Simulation summary

underdense amorphous InGaZnO₄ of density 5.53 g/cm³, Ga atom (neighbours O at 1.80, 1.85 and 1.96 Å; H at 1.56 Å; nearest metal Zn at 2.81 Å; 1.56 Å from the defect) at interstitial H (charge -1; as H on metal; nearest metals Ga at 1.6 Å, In at 2.5 Å, In at 2.5 Å, Zn at 2.6 Å and Ga at 2.6 Å) by r2SCAN ΔSCF (remark: not checked against measurements; a learned potential made the glass; usually not the lowest form at this charge; without the cell's charged background, about 0.2 eV higher per unit of positive charge) → Ga 2p binding energy relative to the average for gallium in the defect-free film -0.43 eV